Simulation summary

Neutral O in an interstitial position (O_i) in orthorhombic Al5In2AsSb6 (space group Imm2) (28-atom cell, from the pure elements) was studied in MACE-MPA-0 (machine-learned potential), where its E_f equals -1.92 eV.
Within optB88-vdW, a neutral vacant Nb site (VNb) (site 4 of 4) in monoclinic ordered NbAs0.5P0.5 (space group Cm) (24-atom cell, from the pure elements) (remark: doubtful: it includes the strain energy of another functional's geometry) is found to have an E_f of 3.58 eV.
A neutral vacant Sc site (VSc) (next to 11 H) in monoclinic Sc4H11F (space group Cm) (32-atom cell, from the pure elements) was studied in r2SCAN, where its E_f equals 5.20 eV.
Within PBEsol, a neutral vacant Mg site (Va_Mg) in tetragonal Rh5VMg2B2 (space group P4/mbm) (40-atom cell, from the pure elements) is found to have an E_f of 2.90 eV.
Within r2SCAN+D3(BJ), a neutral vacant H site (VH) in tetragonal LiOH (space group P4/nmm) (24-atom cell, from the pure elements) is found to have an E_f of 3.08 eV.
Within MACE-MPA-0 (machine-learned potential), a neutral vacant O site (VO) (next to 1 Hf) in orthorhombic ZrHfLa4O10 (space group Amm2) (48-atom cell, from the pure elements) is found to have an E_f of 5.06 eV.
Within r2SCAN+SOC, a neutral vacant Pt site (VPt) (site 2 of 3) in tetragonal Pd3Pt5 (space group P4/mmm) (32-atom cell, Pt-rich) (remark: doubtful: it includes the strain energy of another functional's geometry) is found to have an E_f of 0.83 eV.
Neutral Bi on the Pt site (BiPt) in cubic BiPtSb (space group P2_13) (24-atom cell, from the pure elements) was studied in r2SCAN, where its E_f equals 2.98 eV.